DFT-HSE06 run on Y2Cu3Zn4Al (P-4m2), neutral interstitial Al, 40-atom supercell, referenced to the pure elements (remark: doubtful: it includes the strain energy of another functional's geometry) finished: E_form = 0.8 eV
DFT-PBEsol run on La2NiTiO6 (R-3), neutral Ni-on-La antisite defect, 30-atom supercell, referenced to the pure elements (remark: not the ground state; doubtful: the cell isn't fully relaxed) finished: E_form = 9.0 eV
BLYP run on SnBiSbTe4, neutral Te-on-Sb antisite defect in a sheet, 28-atom supercell, referenced to the pure elements (remark: doubtful: it includes the strain energy of another functional's geometry) finished: E_form = 1.0 eV
DFT-PBEsol run on ScZr4Zn5 (P4/mmm), neutral Zr-on-Sc antisite defect, 40-atom supercell, referenced to the pure elements finished: E_form = 0.2 eV
MACE-MPA-0 (machine-learned potential) run on α-NbO2, neutral Nb vacancy defect (site 1 of 2), O-rich case, periodic cell with 48 atoms finished: E_form = -5.5 eV
DFT (LDA) run on La2Sc2In2O (I4/mmm), neutral In vacancy defect, 35-atom supercell, referenced to the pure elements (remark: doubtful: it includes the strain energy of another functional's geometry) finished: E_form = 3.0 eV
MACE-MPA-0 (machine-learned potential) run on IrAl2O6 (P42/mnm), neutral Al-on-Ir antisite, 36-atom cell, from the pure elements finished: E_form = -3.3 eV
MS-PBEl run on HfNb2VN4 (P3m1), neutral Nb-on-vanadium antisite defect, 32-atom supercell, referenced to the pure elements (remark: doubtful: it includes the strain energy of another functional's geometry) finished: E_form = -0.5 eV
optPBE-vdW run on InGa6P3Sb4 (Cm), neutral In interstitial, 42-atom cell, from the pure elements (remark: doubtful: it includes the strain energy of another functional's geometry) finished: E_form = 1.9 eV
DFT-PBEsol run on InGaAlAs3 (C2), neutral Al vacancy (site 2 of 2), 36-atom cell, from the pure elements finished: E_form = 3.4 eV
r2SCAN+rVV10 run on MgIn12Sn3 (P4/mmm), neutral Mg-on-In antisite (site 4 of 5), 32-atom cell, from the pure elements (remark: doubtful: it includes the strain energy of another functional's geometry) finished: E_form = -0.2 eV
DFT-HSE06 run on SrCu2GeS4 (P3221), neutral Sr interstitial, 24-atom cell, from the pure elements (remark: doubtful: it includes the strain energy of another functional's geometry) finished: E_form = -0.3 eV
DFT (LDA) run on Nb5B2As (Fmmm), neutral Nb vacancy defect (3-fold site), 32-atom supercell, referenced to the pure elements (remark: doubtful: it includes the strain energy of another functional's geometry) finished: E_form = 4.2 eV
rVV10 run on Nb2MoReSe8 (Pmm2), neutral Re-on-Se antisite (site 2 of 4), 24-atom cell, from the pure elements finished: E_form = 4.1 eV
BEEF-vdW run on ZrTa3Nb4 (P4/mmm), neutral Ta vacancy defect (site 2 of 3), 32-atom supercell, referenced to the pure elements (remark: doubtful: it includes the strain energy of another functional's geometry) finished: E_form = 2.6 eV
DFT-HSE06 run on In8Te3Se2S3 (Cm), neutral Se vacancy defect (site 1 of 2), 48-atom supercell, referenced to the pure elements (remark: doubtful: it includes the strain energy of another functional's geometry) finished: E_form = 0.7 eV